DFT results

monoclinic KNbO2 in P21/m by r2SCAN+rVV10 => V/N 12.8 Å³/atom
orthorhombic Sc2TeSe2 in Fddd by r2SCAN+rVV10 => V/N 25.9 Å³/atom
orthorhombic MgPH in Ama2 by HSE06 => V/N 17.6 Å³/atom
trigonal Al2Ti2Se4S3 in P-3m1 by vdW-DF3-opt2 => V/N 20.7 Å³/atom